Hf2CTe (R3m) by MACE-MPA-0 (machine-learned potential) -> formation enthalpy -0.87 eV/atom
CaCu2Sn2 (C2/m) by DFT-LDA (remark: doubtful: it includes the strain energy of another functional's geometry) -> formation enthalpy -0.36 eV/atom
ZnRuPt3 (P2/m), 1 + 1 superlattice by r2SCAN meta-GGA -> formation enthalpy -0.06 eV/atom
Ti2Pt3 (Cmcm) by r2SCAN-L (remark: doubtful: it includes the strain energy of another functional's geometry) -> formation enthalpy -0.92 eV/atom